Calculated properties

compound	space group	functional	result
orthorhombic SrIrIn2Ga2	Pmma	DFT-r2SCAN	Ir 5d orbital occupancy per atom 8.1; DOS-weighted average of E − EF over occupied Ir 5d states -2.94 eV; In 5s orbital occupancy per atom 1.2; DOS-weighted average of E − EF over occupied In 5s states -5.52 eV; In 5p orbital occupancy per atom 2.3; DOS-weighted average of E − EF over occupied In 5p states -2.65 eV
monoclinic Rb2PaPu2S6	C2/m	r2SCAN+rVV10	Rb 4p orbital occupancy per atom 6.0; centre of gravity of the occupied Rb 4p states with respect to the top of the valence band -12.05 eV; Pa 6d orbital occupancy per atom 2.4; Pa 5f orbital occupancy per atom 1.8; centre of gravity of the occupied Pa 5f states with respect to the top of the valence band -1.34 eV; Pu 6d orbital occupancy per atom 1.9